Calculated properties

| Crystal | Symmetry | Case | Theory | Bader charge of La (mean over 2 atoms 3.5 Å from the defect's centre) [e] | Bader charge of O (one atom 3.8 Å from the defect's centre) [e] | Bader charge of La (one atom 3.8 Å from the defect's centre) [e] | Bader charge of La (mean over 2 atoms 3.9 Å from the defect's centre) [e] |
|---|---|---|---|---|---|---|---|
| hexagonal La<sub>2</sub>O<sub>3</sub> | P-3m1, No. 164 | germanium dopant on a lanthanum site, charge state -1 | r2SCAN | 2.09 | -1.36 | 2.10 | 2.10 |